Simulation summary

| Compound | System | Theory | Remark | E_ads (negative if bound) [eV] | Reaction energy of formation from solid aluminum and the gases H2O, CH4, HF and H2 [eV] |
|---|---|---|---|---|---|
| AlH2(1,1,1,5,5,5-hexafluoro-2,4-pentanedionate) on the Rh(111) surface | hfac: hexafluoroacetylacetonate | RPBE//rev-vdW-DF2 | the same calculation in rev-vdW-DF2 missed its lab check; some starts fell apart, so it may be short-lived | -0.79 | 9.72 |